{"formula": "monoclinic digallium pentatelluride", "sg": "No. 14", "xc": "r²SCAN+rVV10", "lattice thermal conductivity along a at 300 K by the Boltzmann equation in r2SCAN [W/(m K)]": 2.85, "lattice thermal conductivity along b at 300 K by the Boltzmann equation in r2SCAN [W/(m K)]": 2.28, "lattice thermal conductivity along c at 300 K by the Boltzmann equation in r2SCAN [W/(m K)]": 1.20, "free path beyond which half of the heat is carried at 300 K by the Boltzmann equation in r2SCAN [nm]": 35.1, "mean lattice thermal conductivity with one isotope of each element at 300 K by the Boltzmann equation in r2SCAN [W/(m K)]": 2.08, "share of the heat-carrying phonons' scattering that is by four-phonon collisions at 300 K by the Boltzmann equation in r2SCAN [%]": 9.5}
{"formula": "monoclinic VS3", "sg": "No. 11", "xc": "r²SCAN+rVV10", "remark": "without scattering by spins", "lattice thermal conductivity along a at 300 K by the Boltzmann equation in r2SCAN [W/(m K)]": 9.26, "lattice thermal conductivity along b at 300 K by the Boltzmann equation in r2SCAN [W/(m K)]": 13.22, "lattice thermal conductivity along c at 300 K by the Boltzmann equation in r2SCAN [W/(m K)]": 1.36, "mean lattice thermal conductivity with one isotope of each element at 300 K by the Boltzmann equation in r2SCAN [W/(m K)]": 7.95, "lattice thermal conductivity in its best direction at 300 K by the Boltzmann equation in r2SCAN [W/(m K)]": 13.22}
{"formula": "FeSi-type RuSi", "sg": "P213", "xc": "r²SCAN", "lattice thermal conductivity along a at 300 K by the Boltzmann equation in r2SCAN [W/(m K)]": 16.02, "lattice thermal conductivity along b at 300 K by the Boltzmann equation in r2SCAN [W/(m K)]": 16.02, "lattice thermal conductivity along c at 300 K by the Boltzmann equation in r2SCAN [W/(m K)]": 16.02, "free path beyond which half of the heat is carried at 300 K by the Boltzmann equation in r2SCAN [nm]": 71.4, "mean lattice thermal conductivity with one isotope of each element at 300 K by the Boltzmann equation in r2SCAN [W/(m K)]": 16.69, "share of the heat-carrying phonons' scattering that is by four-phonon collisions at 300 K by the Boltzmann equation in r2SCAN [%]": 4.0}
{"formula": "PbFCl-type zirconium oxysulfide", "xc": "r²SCAN", "lattice thermal conductivity along a at 300 K by the Boltzmann equation in r2SCAN [W/(m K)]": 19.02, "lattice thermal conductivity along b at 300 K by the Boltzmann equation in r2SCAN [W/(m K)]": 19.02, "lattice thermal conductivity along c at 300 K by the Boltzmann equation in r2SCAN [W/(m K)]": 10.46, "free path beyond which half of the heat is carried at 300 K by the Boltzmann equation in r2SCAN [nm]": 18.5, "mean lattice thermal conductivity with one isotope of each element at 300 K by the Boltzmann equation in r2SCAN [W/(m K)]": 16.59, "share of the heat-carrying phonons' scattering that is by four-phonon collisions at 300 K by the Boltzmann equation in r2SCAN [%]": 3.5}
{"formula": "tetragonal Ga4GeSb2Se", "sg": "No. 121", "xc": "r²SCAN+rVV10", "lattice thermal conductivity along a at 300 K by the Boltzmann equation in r2SCAN [W/(m K)]": 10.20, "lattice thermal conductivity along b at 300 K by the Boltzmann equation in r2SCAN [W/(m K)]": 10.20, "lattice thermal conductivity along c at 300 K by the Boltzmann equation in r2SCAN [W/(m K)]": 9.32, "free path beyond which half of the heat is carried at 300 K by the Boltzmann equation in r2SCAN [nm]": 99.9, "mean lattice thermal conductivity with one isotope of each element at 300 K by the Boltzmann equation in r2SCAN [W/(m K)]": 10.09, "share of the heat-carrying phonons' scattering that is by four-phonon collisions at 300 K by the Boltzmann equation in r2SCAN [%]": 11.0}
{"formula": "rock salt cadmium oxide", "xc": "r²SCAN", "remark": "without scattering by electrons", "lattice thermal conductivity along a at 300 K by the Boltzmann equation in r2SCAN [W/(m K)]": 11.67, "lattice thermal conductivity along b at 300 K by the Boltzmann equation in r2SCAN [W/(m K)]": 11.67, "lattice thermal conductivity along c at 300 K by the Boltzmann equation in r2SCAN [W/(m K)]": 11.67, "mean lattice thermal conductivity with one isotope of each element at 300 K by the Boltzmann equation in r2SCAN [W/(m K)]": 11.87, "lattice thermal conductivity in its best direction at 300 K by the Boltzmann equation in r2SCAN [W/(m K)]": 11.67}
{"formula": "PtSnS4", "sg": "P2/c", "xc": "r²SCAN+rVV10", "lattice thermal conductivity along a at 300 K by the Boltzmann equation in r2SCAN [W/(m K)]": 1.70, "lattice thermal conductivity along b at 300 K by the Boltzmann equation in r2SCAN [W/(m K)]": 30.50, "lattice thermal conductivity along c at 300 K by the Boltzmann equation in r2SCAN [W/(m K)]": 33.50, "free path beyond which half of the heat is carried at 300 K by the Boltzmann equation in r2SCAN [nm]": 103.9, "mean lattice thermal conductivity with one isotope of each element at 300 K by the Boltzmann equation in r2SCAN [W/(m K)]": 22.54, "share of the heat-carrying phonons' scattering that is by four-phonon collisions at 300 K by the Boltzmann equation in r2SCAN [%]": 4.0}
{"formula": "triclinic CuIn3Se5", "sg": "No. 1", "xc": "r²SCAN+rVV10", "lattice thermal conductivity along a at 300 K by the Boltzmann equation in r2SCAN [W/(m K)]": 3.06, "lattice thermal conductivity along b at 300 K by the Boltzmann equation in r2SCAN [W/(m K)]": 3.20, "lattice thermal conductivity along c at 300 K by the Boltzmann equation in r2SCAN [W/(m K)]": 3.58, "free path beyond which half of the heat is carried at 300 K by the Boltzmann equation in r2SCAN [nm]": 79.2, "mean lattice thermal conductivity with one isotope of each element at 300 K by the Boltzmann equation in r2SCAN [W/(m K)]": 3.28, "share of the heat-carrying phonons' scattering that is by four-phonon collisions at 300 K by the Boltzmann equation in r2SCAN [%]": 12.0}
{"formula": "KTiTaO5", "sg": "Pnma", "xc": "r²SCAN", "lattice thermal conductivity along a at 300 K by the Boltzmann equation in r2SCAN [W/(m K)]": 2.17, "lattice thermal conductivity along b at 300 K by the Boltzmann equation in r2SCAN [W/(m K)]": 4.30, "lattice thermal conductivity along c at 300 K by the Boltzmann equation in r2SCAN [W/(m K)]": 0.88, "free path beyond which half of the heat is carried at 300 K by the Boltzmann equation in r2SCAN [nm]": 8.2, "mean lattice thermal conductivity with one isotope of each element at 300 K by the Boltzmann equation in r2SCAN [W/(m K)]": 2.46, "share of the heat-carrying phonons' scattering that is by four-phonon collisions at 300 K by the Boltzmann equation in r2SCAN [%]": 10.2}
{"formula": "monoclinic HgZn2Be7Te10", "sg": "No. 5", "xc": "r²SCAN+rVV10", "lattice thermal conductivity along a at 300 K by the Boltzmann equation in r2SCAN [W/(m K)]": 7.25, "lattice thermal conductivity along b at 300 K by the Boltzmann equation in r2SCAN [W/(m K)]": 7.35, "lattice thermal conductivity along c at 300 K by the Boltzmann equation in r2SCAN [W/(m K)]": 6.76, "free path beyond which half of the heat is carried at 300 K by the Boltzmann equation in r2SCAN [nm]": 215.8, "mean lattice thermal conductivity with one isotope of each element at 300 K by the Boltzmann equation in r2SCAN [W/(m K)]": 7.41, "share of the heat-carrying phonons' scattering that is by four-phonon collisions at 300 K by the Boltzmann equation in r2SCAN [%]": 7.8}
{"formula": "MgSnN2", "sg": "Pmc21", "xc": "r²SCAN+rVV10", "lattice thermal conductivity along a at 300 K by the Boltzmann equation in r2SCAN [W/(m K)]": 87.32, "lattice thermal conductivity along b at 300 K by the Boltzmann equation in r2SCAN [W/(m K)]": 49.43, "lattice thermal conductivity along c at 300 K by the Boltzmann equation in r2SCAN [W/(m K)]": 55.89, "free path beyond which half of the heat is carried at 300 K by the Boltzmann equation in r2SCAN [nm]": 274.5, "mean lattice thermal conductivity with one isotope of each element at 300 K by the Boltzmann equation in r2SCAN [W/(m K)]": 74.15, "share of the heat-carrying phonons' scattering that is by four-phonon collisions at 300 K by the Boltzmann equation in r2SCAN [%]": 2.8}
{"formula": "Zn3GeP2Se2", "sg": "Pm", "xc": "r²SCAN+rVV10", "remark": "without scattering by electrons", "lattice thermal conductivity along a at 300 K by the Boltzmann equation in r2SCAN [W/(m K)]": 13.09, "lattice thermal conductivity along b at 300 K by the Boltzmann equation in r2SCAN [W/(m K)]": 15.49, "lattice thermal conductivity along c at 300 K by the Boltzmann equation in r2SCAN [W/(m K)]": 12.57, "mean lattice thermal conductivity with one isotope of each element at 300 K by the Boltzmann equation in r2SCAN [W/(m K)]": 14.21, "lattice thermal conductivity in its best direction at 300 K by the Boltzmann equation in r2SCAN [W/(m K)]": 15.49}